Formula & Symmetry & Theory & Result \\
\hline
MgCrO(PO4) & C2/c & r²SCAN+U shifted to the HSE06 gap & direct absorption onset at α = 1 μm⁻¹ 4.14 eV; calculated excess of the optical onset over the energy gap 0.13 eV; direct absorption onset at α = 10 μm⁻¹ 5.86 eV; direct-transition absorption coefficient α(589 nm) 0.00 per μm; maximum theoretical PV efficiency for a 0.5-micrometer-thick absorber (direct absorption only) 0.0 % \\
Y2ScPt9 & P4/mmm & r2SCAN meta-GGA & Re(ε) at 633 nm 21; ε″(633 nm) 23 \\